[SevenNet-0 (machine-learned potential)] PtNi4 [I4/m, #87], uniaxial strain ∥ [110]: -4.5%: strain energy per atom = 8.526 meV per atom, uniaxial stress σ (positive in tension) = -4.636 GPa
[r²SCAN+rVV10] NiCu8 [I4/mmm, #139]: E_f = 0.01 eV per atom
[HISS] AgH [P63/mmc]: calculated band gap = 0.00 eV
[PBEsol] GaN4 [P-1, #2] (remark: doubtful: a reported test of magnetic order or of stability may not show what is said of it): maximum phonon frequency at Γ (simulation cell) = 1821 cm^-1
[rVV10] MgHfPd2 [Fm-3m, #225]: E_f = -0.69 eV per atom
[r²SCAN] CuGaGe [F-43m] (remark: without LO-TO splitting): ω_max(Γ) = 192 cm^-1
[HSE06] InSbGeTe4 [R3m, #160], under biaxial strain of -2% in the (0001) plane: calculated lowest direct band-gap energy E_dir = 1.034 eV
[r²SCAN] MgNbCu4 [F-43m, #216]: resistivity ρ at 300 K = 44.5 μΩ cm
[PBEsol] LaMn2AlGaSi [P4mm] (remark: without LO-TO splitting): ω_max(Γ) = 519 cm^-1
[MS1] Cu4S3O [I-42m, #121], at a pressure of 5 GPa: calculated band gap = 0.00 eV
[GW (G0W0 from PBEsol)] silicon dioxide (SiO2) [Pnma, #62]: calculated band gap = 8.27 eV; vs lab value: SiO2 (quartz, P3121): band gap 9.0 eV (approximate)
[r²SCAN] Be2Sn2PAs3 [C2, #5], under biaxial strain of +1.5% in the (001) plane: lowest ω_opt(Γ) (< 0 if imaginary) = 89.04 cm^-1
[LDA] In4AlBi2Sb3 [P1, #1] (remark: doubtful: it includes the strain energy of another functional's geometry): mixing energy relative to In4AlSb5 and In4AlBi5 in the I-4 structure = 1.586 meV per atom
[LDA] HfNbMoN3 [P312]: electronic DOS in a window of about ±0.4 eV centered on the Fermi energy = 0.249 states/eV per atom
[LDA] LaEr2In3 [P4/mmm, #123]: net magnetic moment μ = 0.80 Bohr magnetons per atom
[r²SCAN] La6Sb2Se3S [C2, #5]: electronic DOS in a window of about ±0.4 eV centered on the Fermi energy = 0.518 states/eV per atom